Simulation summary

[DFT (LDA)] ordered Na₂S₀.₅Se₀.₅ in P4/mmm, #123, ε_biax = +1% in the (001) plane: volume per atom = 23.5 A^3/atom
[PW91] TiIn in P4/mmm: electronic density of states near the Fermi level (within about 0.2 eV) = 0.845 states/eV per atom, mean Fermi velocity ⟨v_F⟩ = 3.532 10⁵ m/s
[r2SCAN+rVV10] GeSb₂S₄ in R3m, #160, under 1.5 GPa pressure: volume per atom = 22.4 A^3/atom
[DFT-PBE] PbLiN in P4₂/mmc, #131, under 3 GPa pressure (remark: without LO-TO splitting): highest Γ-point phonon frequency = 781 1/cm
[MS2] AuAgS in Cmcm, #63 (remark: doubtful: it relaxed to a cell whose proportions differ from the given one's by over 8%): harmonic average of the effective mass of holes over crystal directions = 0.187 m0
[DFT-PBE] SnPb in R3̄m, #166, ε_biax = -3% in the (101̄0) plane (remark: doubtful): strain energy E_s = -0.002 meV per atom
[DFT (r2SCAN)] 27R-SiC in R3m, +1% biaxial strain in the (0001) plane: harmonic average of the effective mass of holes over crystal directions = 0.595 m0, strain energy E_s = 3.879 meV per atom, mean in-plane normal stress in the tension-positive convention = 6.005 GPa; vs measured: SiC (6H, P63mc): hole mass = 1 m_e (p-type, Hall measurements)
[PBE+D3(BJ)] lithium aluminum disulfide (LiAlS₂) in R3m, #160: B_0 = 48 GPa
[DFT (r2SCAN)] 312 MAX phase Ti₃C₂Ge, ε_biax = +1.5% in the (0001) plane: lowest zone-center optical phonon frequency (negative if imaginary) = 82.77 1/cm
[DFT-PBE] Cr₄AlCuS₈ in F4̄3m, #216, under 9 GPa pressure: volume per atom = 16.3 A^3/atom
[DFT (r2SCAN)] ordered Ti₀.₅Hf₀.₅SSe, 2D sheet: CBM depth below vacuum = 5.57 eV
[MACE-MPA-0 (machine-learned potential)] Zr₂BiNaO₆ in R3, #146: E_form = -2.72 eV atom⁻¹
[DFT (LDA)] Zn₃Mn in P4/mmm, #123, ε_biax = +1.6% in the (001) plane: net magnetization = 0.00 μB/atom
[DFT (r2SCAN)] L21 Ni₂MnSi: net magnetization = 1.07 μB/atom
[PBE0@PBE] ordered Ge₀.₅Si₀.₅O₂ in P4̄2₁m, #113: calculated lowest direct bandgap = 5.716 eV
[DFT-PBE] Ni₃MnO₄ in P2/m, #10, ε_biax = +2% in the (001) plane: electronic density of states near the Fermi level (within about 0.4 eV) = 0.351 states/eV per atom, maximum site-projected spin moment = 4.165 μ_B